When monoclinic Mg₂Si₂Bi₃Sb in C2 is calculated with DFT-HSE06, the calculated band gap is 0.5 eV.
We ran DFT-HSE06 on Al3InSe4 in Pm-3m (+1.6% uniaxial strain along [110], other dimensions held) and found that its calculated band gap is 0.0 eV.
When tetragonal BeZnGe₂As₄ in I-4 (+0.5% uniaxial strain along [110]) is calculated with r2SCAN+D3(BJ), the calculated band gap is 0.9 eV.
We ran DFT-PBEsol on Pd6Te3Se in R3 and found that its calculated band gap is 0.0 eV.
When monoclinic B₄N₃P in Cm is calculated with DFT-HSE06, the calculated band gap is 1.7 eV.
We ran r2SCANh on monoclinic Na₃Ag₂AuF₆ in C2/m (-1.6% biaxial strain in the (001) plane) and found that its calculated band gap is 3.1 eV.
We ran PBEsol+D3 on monoclinic In₃Ga₄SbAs₆ in Cm and found that its calculated band gap is 0.0 eV.
We ran DFT-HSE06 on monoclinic Pb₂Mn₂S₃Te in Pm and found that its calculated band gap is 2.0 eV.
We ran HISS on ZrZnGa2 in P4/mmm (at 1.5 GPa) and found that its calculated band gap is 0.0 eV.
We ran DFT-HSE06 on rhombohedral Hf₂SnN in R-3m and found that its calculated band gap is 0.0 eV.
We ran DFT-HSE06 on MoTaAlC in P-6m2 and found that its calculated band gap is 0.0 eV.
We ran DFT-HSE06 on rhombohedral Ni₂Ag₃ in R-3m and found that its calculated band gap is 0.0 eV.